Simulation summary

Calculations on BaTeSe3 [P2_1/m, No. 11] with r²SCAN+rVV10 yield a ρ of 5.29 g/cm3. Calculations on SrAg2F8 [I422] with r²SCAN + spin-orbit coupling yield a r²SCAN bandgap including SOC of 1.96 eV. Calculations on SnZnMg [P6_3mc, No. 186] with r²SCAN yield a density of states at the Fermi level of 0.24 per eV per atom. Calculations on Fr2K4Fe2O5 [C2/m] with r²SCAN+U yield a me*[010] of 0.42 m_0, an effective mass mn* for electrons 6° away from [101] of 0.46 m_0 and an effective mass mn* for electrons 7° away from [10−1] of 0.66 m_0. With r²SCAN, we obtain for Np3RhRb2O12 [P-1, No. 2] a magnetization M of 0.00 μB per atom. Calculations on Re2MnK3O9 [P-3m1, No. 164] with r²SCAN+U yield an atomic volume of 12.5 A^3/atom. With r²SCAN, we obtain for LuK2IO6 [Fm-3m, No. 225] an E_hull of 0.0 meV per atom, a cohesive energy of 4.30 eV atom⁻¹, a ρ of 5.86 g/cm3 and a ΔEf with SOC of -1.858 eV atom⁻¹. Calculations on CaLa2PtO6 [P21/c] with r²SCAN yield a me*[010] of 1.9 m_0, an effective mass of conduction electrons along a direction inclined 4° to the reciprocal lattice vector a* of 2.7 m_0 and an electron effective mass along a direction 4° from [001] of 2.9 m_0. Calculations on Na2VO8P2 [P2_1/c, No. 14] with HSE06 yield a max abs(m) in V atomic spheres of 0.73 μ_B and a max abs(m) in O atomic spheres of 0.11 μ_B. With r²SCAN, we obtain for BaYMnS4 [P-1] a principal component of the electric field gradient at the manganese site of 8.31 ×10²¹ V/m², a Mn quadrupolar asymmetry parameter ηQ of 0.48, a modulus of the manganese nuclear quadrupole coupling e²Qq/h of 66.3 MHz and a position of the highest-frequency peak in the manganese NQR spectrum of 19.1 MHz. With r²SCAN+rVV10, we obtain for Sn2AsP [R3m, No. 160] a theoretical hydrostatic deformation potential of the lowest direct gap (dE/d ln V) of 1.87 eV and a bulk modulus of 17.6 GPa. Calculations on SrCu5In2 [Immm] with r²SCAN yield a plasma frequency of 5.62 eV, an rms band velocity at the Fermi level of 8.07 ×10⁵ m/s, a ρ0λ product of 13.1 ×10⁻¹⁶ Ω m², an ωp,min of 5.22 eV, a maximum Drude plasma frequency of 5.83 eV and a figure of merit ρλ along the optimal transport axis of 12.1 ×10⁻¹⁶ Ω m². Calculations on Nb2TaB6 [P6/mmm, No. 191] with r²SCAN yield a colour parameter L* of 87, a CIELAB a* (+ red, − green) of -3, a color parameter b* of 4 and a CIELAB chroma of 5. With r²SCAN+rVV10, we obtain for alpha-platinic oxide [P-3m1, No. 164] a Pt 5d electron count per atom (filled states) of 7.7, an occupied Pt 5d band center relative to the valence band maximum of -3.77 eV, an O 2p electron count per atom (filled states) of 4.8 and an occupied O 2p band center relative to the valence band maximum of -4.32 eV. Calculations on NbK3Se4 [Pnma, No. 62] with r²SCAN+rVV10 yield a C44 of 7.6 GPa, a C55 of 8.1 GPa and a C66 of 8.9 GPa. Calculations on Sn2Pd5 [Ibam, No. 72] with r²SCAN yield an interband ε2 at 0.5 eV of 92, an interband ε2 at 0.75 eV of 45, an interband ε2 at 1 eV of 23, an interband ε2 at 1.25 eV of 17, an interband ε2 at 1.5 eV of 15 and an interband ε2 at 2 eV of 16.